DFT results

the reaction Mo(CH3C(CH2)(CH3)N)((CH3)3CN)* → Mo((CH3)3CN)* + CH3C(CH2)(CH3)N* on Mo(321) by RPBE//rev-vdW-DF2 → forward barrier E_a,fwd, referenced to the adsorbed reactant 1.63 eV
reaction RuCp(CO)* → Ru(Cp)* + CO* on Ru(0001) by rev-vdW-DF2 (remark: this method missed its lab check) → forward barrier E_a,fwd, referenced to the adsorbed reactant 0.25 eV